DFT results

r²SCAN on r²SCAN+rVV10 geometries run on bare zinc-blende ZnS(110), Cl atom (bonded to Mo; one of 2 alike) of intact adsorbed MoO2Cl2, adsorbate coverage of 0.82 per nm² (remark: less sure, as electrons probably drifted into a level that the hole pulls down) finished: Bader charge on Cl in the core-hole state, including the charge of the hole = 0.09 e, adsorbate's uptake of Bader electrons in response to core ionisation (overstates the charge transfer) = 0.33
r²SCAN ΔSCF on r²SCAN+rVV10 geometries run on hydroxylated monoclinic HfO2(-111), with 2.3 terminal OH and 2.3 bridging OH per nm², O atom (bonded to C) of intact adsorbed Co(CO)3(NO), coverage 0.76 per nm² (remark: not checked against measurements; a bond of the surface opens) finished: chemical shift ΔEb of the oxygen 1s binding energy relative to oxygen bonded to carbon in Co(CO)3(NO) vapour = -1.73 eV, initial-state contribution to the O 1s core-level shift relative to O bonded to C in gas-phase Co(CO)3(NO) = -0.50 eV, electronic relaxation part of the oxygen 1s XPS shift, referenced to O attached to C in Co(CO)3(NO) vapour = -1.23 eV
LAK on r²SCAN geometries run on rutile GeO2 (P42/mnm) doped with Cl on 2.08% of the O sites (1.5×10²¹ cm⁻³), neutral dopants arranged periodically, fixed undoped r2SCAN cell, without spin-orbit interaction (remark: the same calculation in HSE06 missed its lab check) finished: Fermi energy measured from the top of the valence band = 4.098 eV, energy upshift ΔE of the fundamental absorption edge = 1.467 eV, optical m* for n-type carriers = 0.494 mₑ, plasma energy Ep without background dielectric screening = 2.04 eV
rev-vdW-DF2 run on rutile TiO2, clean (110) surface, ordered monolayer of the carboxylic acid C13H23F3O2 (R-COOH → RCOO* + H*, R = 12,12,12-trifluorododecyl, H* on a surface anion), 2.61 molecules/nm², 1 per cell (remark: this kind of calculation missed its lab check; sensitive to the slab's thickness; such changes were mostly too negative) finished: Φ_coated − Φ_uncoated (step in E_vac at zero band bending) = -0.35 eV
r²SCAN run on Hf substituting for W in amorphous WSi2, mean value over the sites sampled (remark: not checked against measurements; a learned potential made the glass; other atoms move most in some hops; only 2 sites gave a value; sites were chosen for an easy hop of the host's atom) finished: activation energy offset from tungsten self-diffusion by vacancy hopping (migration energy difference minus vacancy binding energy) = -1.59 eV
DD-PBE0 on HSE06 geometries run on wurtzite GaN, complex of a Fe atom occupying a Ga lattice site and an In atom occupying a Ga lattice site, charge +1, spin 2, about Cs symmetry, nucleus: Ga with 4 N at 1.93 to 1.99 Å, 3.16 Å from the atom with the most spin, mean of 2 alike finished: CQ(⁶⁹Ga) = 15.6 MHz, integrated spin magnetization in the atom's Voronoi volume = 0.008 electrons
r²SCAN+rVV10 run on polar orthorhombic (Pca21) HfO2 with Sr on 6.25% of the cation sites and Mo on 6.25% of the cation sites, stress-free, one quasi-random Hf28Sr2Mo2O64 cell finished: effective coordination number of Sr = 6.8, mean interatomic distance from Sr to its bonded neighbors = 2.385 Å, effective coordination number of Hf = 6.6, mean interatomic distance from Hf to its bonded neighbors = 2.128 Å, effective coordination number of Mo = 5.9, mean interatomic distance from Mo to its bonded neighbors = 1.953 Å
harmonic transition-state theory on optB88-vdW//rev-vdW-DF2 run on CH2CCHC(a) → CHCCHC(a) + H(a) on the Ir(100) facet (remark: the same calculation in rev-vdW-DF2 missed its lab check on barriers) finished: log10 of the forward rate coefficient in s⁻¹ at 200 °C = 12.0, log10 of the forward rate coefficient in s⁻¹ at 300 °C = 12.2, log10 of the forward rate coefficient in s⁻¹ at 400 °C = 12.3, log10 of the backward rate constant in site⁻¹ s⁻¹ at 300 °C and unit coverages = 6.7
HSE run on monoclinic (P21/c) ZrO2 with Ho on 6.25% of the cation sites and compensating vacancies on 1.56% of the O sites, stress-free, one quasi-random Zr30Ho2O63 cell (remark: not checked against measurements) finished: orientationally averaged ε∞ = 4.43
HSE06 on r²SCAN geometries run on non-crystalline In–Ga–Zn oxide with [In]:[Ga]:[Zn] = 2:3:1, In atom (bonded to 5 O; 3.77 Å from the defect) (the higher in coupling of 2 such) at interstitial H (charge -1; as H on metal; nearest metals Ga at 1.6 Å, In at 2.0 Å, Zn at 3.0 Å, Ga at 3.1 Å and In at 3.5 Å) (remark: such values missed their lab check, which had only other elements; a learned potential made the glass; usually not the lowest form at this charge; includes a lasting rearrangement of the glass) finished: ¹¹⁵In NMR quadrupolar coupling parameter C_Q = 190 MHz
transition-state theory on rev-vdW-DF2//r²SCAN+rVV10 run on β-Si3N4(0001) (NH2: 6.0/nm², NH: 6.0/nm²), reaction N-AlEt2* + NH3 + NH3 → N-AlEt(NH2)* + C2H6 + NH3 (co-reactant's ligand exchange; following N-H* + AlEt3 → N-AlEt2* + C2H6; the grafted Al is bonded to one N and two NH2 of the surface), simulation box cross-sectional area: 1.50 nm2 (remark: r2SCAN+rVV10 missed its lab check on barriers; other bonds change too) finished: log10(kf/s⁻¹) at 100 °C starting from the adsorbed pre-reaction complex = -2.6, log10(kf/s⁻¹) at 200 °C starting from the adsorbed pre-reaction complex = 0.5, log10(kf/s⁻¹) at 300 °C starting from the adsorbed pre-reaction complex = 2.6, log10(kf/s⁻¹) at 400 °C starting from the adsorbed pre-reaction complex = 4.0
HSE run on N_O near the a-HfO2/a-SiO2 interface, 1.3 Å into the amorphous HfO2 from interface 1, at a site bonded to 3 Hf, Fermi level at the VBM of amorphous HfO2, against N2 molecules and O2 molecules (remark: one site in one model; includes a wider rearrangement of the stack; not converged with the cell's size; not checked against measurements) finished: formation energy, charge state +1 = 3.29 eV
r²SCAN run on NbSi2 (space group No. 180), oxygen trapped by the silicon vacancy, O adjacent to 1 Si finished: lowest of the three local vibrational mode energies of O (host atoms fixed) = 35 meV, ħω_2 of O in the frozen host (ω1 ≤ ω2 ≤ ω3) = 46 meV, ħω_max of the three O modes (fixed host) = 69 meV
DD-r²SCAN + one-dimensional multiphonon theory with HSE06 coupling run on B1 MgO, Na atom occupying a Mg lattice site, spin-polarized, total moment 1 μB at charge state 0 and 0 μB at charge state -1 (remark: from an extrapolated curve; near or past the s-wave limit, so it only shows fast capture; such values missed their lab check badly, and real capture can be far faster) finished: direct multiphonon hole capture cross-section at room temperature, charge state -1 = 1.6e-12 cm²
LDA run on monoclinic (P21/c) HfO2 with La on 12.5% of the cation sites and compensating vacancies on 3.12% of the O sites, with the dopants filling adjacent cation planes in turn, normal to the polar phase's b axis, stress-free, Hf28La4O62 cell (remark: not checked against measurements) finished: total energy relative to the ferroelectric orthorhombic phase (Pca21) = -14.4 meV per formula unit
HSE06 (relaxed in HSE06) run on interstitial hydrogen in amorphous indium tungsten zinc oxide (In:W:Zn = 3:1:2), EF at the CBM, referenced to ½H2 (remark: a learned potential made the glass; the activation energy is too high, to judge by measurements on In-Ga-Zn oxides) finished: standard deviation over samples of the minimum E_form plus long-range migration barrier, charge state +1 = 0.07 eV
r²SCAN with HSE06 band edges run on YAG (Y3Al5O12) (space group Ia-3d), Ir on Y's site (remark: spin-orbit coupling matters here, and is left out; less sure for a partly filled d or f shell; an unsure finite-size correction; the carriers may be the host's own; a charge may not be stable; the host's gap may be too narrow) finished: (+3/+2) charge transition level above the VBM = 0.40 eV, (+3/+2) charge transition level below the CBM = 5.85 eV
r²SCAN molecular dynamics run on SiO2, Si knock-on, α-quartz phase, one run, 35.7 eV primary knock-on atom with 4 bonds to O, 180 atoms, T = 0 K, initial velocity along [-0.06 -0.94 1 0.29] at 48° to one of its bond vectors, aimed 1.2 Å off the O atom 1.1 Å ahead finished: ΔE_pot at 412.98 fs (relative to the pristine crystal) = 17.18 eV
HSE06 on r²SCAN geometries run on amorphous indium zinc oxide with an atomic In:Zn ratio of 1:3, Zn atom (bonded to 3 O; to 4 O without the defect; 2.13 Å from the defect) at an O vacancy with one H 4.1 Å away (charge -1; as H on metal; the missing O was bonded to 1 In and 3 Zn; the metals nearest to the vacant site are In at 1.4 Å, Zn at 1.8 Å, Zn at 2.1 Å, Zn at 2.7 Å and Zn at 3.3 Å) (remark: such values missed their lab check; a learned potential made the glass; it may ionize in a larger cell; metals trap two of the electrons, and in HSE06 such forms are almost never as stable as charge +1) finished: nuclear quadrupole coupling constant C_Q of ⁶⁷Zn = 28.0 MHz
r²SCAN+rVV10//rev-vdW-DF2 run on the reaction CH2NN* → CH2* + N2* on Pt(111) (remark: not checked against measurements) finished: ΔE of reaction with adsorbates at infinite separation = -1.00 eV
harmonic transition-state theory on RPBE//rev-vdW-DF2 run on surface step AlH3* + CuCl* → AlH3Cl* + Cu* on the Al/Cu-terminated (101) surface of θ-CuAl2 finished: log10(kf/s⁻¹) at 200 °C, per site at unit coverages = 9.6, log10(kf/s⁻¹) at 300 °C, per site at unit coverages = 10.1, log10(kf/s⁻¹) at 400 °C, per site at unit coverages = 10.5, log10 of the backward rate constant in site⁻¹ s⁻¹ at 300 °C and unit coverages = 10.3
HSE run on beta-Ga2O3 (space group C2/m), Br on O's site, charge +2, spin 1/2, on the O site with 3 Ga at a mean 1.91 Å, about C1 symmetry, nucleus: Br with 3 Ga at 2.48 to 2.64 Å and 2 O at 2.51 to 2.81 Å, part of the defect, 2.51 Å from the atom with the most spin (remark: this charge is never the stable one; the isotropic part lacks core polarization) finished: A_iso(⁷⁹Br) = 352 MHz, anisotropic ⁷⁹Br hyperfine constant b (A∥ = a + 2b) = 244 MHz
PBE0-D3(BJ)/SMD//B3LYP-D4 run on Si–O bond cleavage in Si(OH)3-OH via acid hydrolysis with H3O⁺ in water, microsolvated by 2 extra waters, 1 mol/L etchant, associative route (remark: this method missed its lab check; the change with temperature is unreliable; probably too high, as the hydronium must stay beside the bond) finished: log10(k_Eyring/s⁻¹) per bond at 80 °C with 1 mol/L etchant = 3.0, log10(k_Eyring/s⁻¹) per bond at 160 °C with 1 mol/L etchant = 3.3
HSE run on an As dangling bond (backed by one As, one Ga and one In) with added S near the interface of Al2O3 on As-terminated In0.5Ga0.5As(001), 0.9 Å into the In0.5Ga0.5As from interface 1, the upper As-terminated (001) face of In0.5Ga0.5As against Al2O3 (remark: one site in one model; the carrier is trapped on other atoms nearby; the site was built around H, so may be tight; a lower structure may be missing; the passivant also bonds to other atoms; not checked against measurements) finished: binding energy relative to an isolated S atom (positive if bound) with the Fermi level at the valence band maximum of In0.5Ga0.5As = 3.66 eV